{"formula": "the reaction Al(C2H5)I* → AlI* + C2H5* on Al/Cu-terminated θ-CuAl2(101)", "xc": "r²SCAN+rVV10//rev-vdW-DF2", "remark": "the same calculation in rev-vdW-DF2 missed its lab check", "activation energy from the adsorbed reactant [eV]": 0.80}
{"formula": "decomposition of adsorbed CH2C(N)NC to adsorbed CH2CN and adsorbed CN on Al/Ru-terminated RuAl(110)", "xc": "r²SCAN+rVV10//rev-vdW-DF2", "remark": "the same calculation in rev-vdW-DF2 missed its lab check; the slab's lower magnetic state isn't used", "activation energy from the adsorbed reactant [eV]": 1.03}
{"formula": "SiH2F* dissociation to SiHF* and H* on NiSi(010) with mixed Ni/Si termination (indexed with b < a < c)", "xc": "optB88-vdW//rev-vdW-DF2", "remark": "the same calculation in rev-vdW-DF2 missed its lab check; a bond is so stretched that an adsorbate may be little more than its pieces; the saddle has no imaginary mode on a rigid slab; the barrier may be too low, as DFT didn't follow the whole path", "activation energy from the adsorbed reactant [eV]": 0.09}
{"formula": "H loss from C2H5* to give CH3CH* and H* on the Si-terminated (210) facet of HfSi (axis convention b < c < a)", "xc": "optB88-vdW//rev-vdW-DF2", "remark": "the same calculation in rev-vdW-DF2 missed its lab check", "activation energy from the adsorbed reactant [eV]": 0.80}
{"formula": "the reaction Rh(acac)(cod)* → Rh(CH3C(O)CHC(CH2)O)(cod)* + H* on Rh(211) precovered with 4.5 Si per nm²", "case": "1.78 nm² cell, acac: acetylacetonate, cod: 1,5-cyclooctadiene", "xc": "RPBE//rev-vdW-DF2", "activation energy from the adsorbed reactant [eV]": 0.76, "transition-state level on the energy profile, with the gas-phase reactant as zero [eV]": 0.56}
{"formula": "reaction Ru(PhEt)(chd)* → Ru(cyclo[CH2CHCHCHCHCH])(PhEt)* + H* on Ru(10-15) precovered with 5.9 O per nm²", "case": "1.69 nm² cell, PhEt: ethylbenzene, chd: 1,3-cyclohexadiene", "xc": "optB88-vdW//rev-vdW-DF2", "remark": "the same calculation in rev-vdW-DF2 missed its lab check on clean surfaces' barriers; a bond is so stretched that an adsorbate may be little more than its pieces; the layer rearranges into a higher form than its reference, and a lower one may exist; the search may have missed a lower arrangement of the layer", "activation energy from the adsorbed reactant [eV]": 0.15}
{"formula": "decomposition of HCl* to Cl* and H* on the (011) surface of PtSi indexed with b < a < c, Si-terminated and precovered with 10.1 F per nm²", "case": "1.58 nm² surface supercell", "xc": "optB88-vdW//rev-vdW-DF2", "remark": "the same calculation in rev-vdW-DF2 missed its lab check on clean surfaces' barriers; the surface itself rearranges; the layer rearranges into a lower form than its reference; an adsorbed state may be short-lived; the layer has a lower arrangement that the search missed; the barrier may be far too high, as the path may not begin at the reactant's lowest pose; counts from the reactant's rearranged layer; the top may be too high, as its layer is in a higher form than the reactant's; may include a further rebuilding of the surface; the saddle is mainly another motion than the bond's breaking", "activation energy from the adsorbed reactant [eV]": 0.54}
{"formula": "scission of SiH3N(CH3)2* into N(CH3)2* and SiH3* on Si-terminated MoSi2 (112) in its tetragonal form, precovered with 5.6 I atoms per nm²", "case": "1.24 nm² surface supercell", "xc": "optB88-vdW//rev-vdW-DF2", "remark": "the same calculation in rev-vdW-DF2 missed its lab check on clean surfaces' barriers; the surface itself rearranges; the layer rearranges into a higher form than its reference, and a lower one may exist; the search may have missed a lower arrangement of the layer", "activation energy from the adsorbed reactant [eV]": 1.38, "transition-state level on the energy profile, with the gas-phase reactant as zero [eV]": 0.98, "TS energy shift, covered minus clean surface, gas-referenced [eV]": 1.81}